α-Ga2O3 (R-3c) containing 2.6×10²¹ cm⁻³ substitutional Ti on Ga sites (6.25% site fraction) (periodic array of neutral dopants, at the undoped r2SCAN lattice, site symmetry 1, no spin-orbit coupling) was studied in HSE06 on r2SCAN geometries (remark: not checked against measurements; another form is close in energy, and other methods may prefer it), where its mean energy of the lowest minority-spin Ti d level in the conduction band (above the valence band edge) equals 6.87 eV, its bottom of the lowest minority-spin Ti d level in the conduction band (above the valence band edge) equals 6.63 eV, its top of the lowest minority-spin Ti d level in the conduction band (above the valence band edge) equals 7.04 eV, its filling of the lowest minority-spin Ti d level in the conduction band equals 0.0 % and its share on Ti of the lowest minority-spin Ti d level in the conduction band equals 80 %.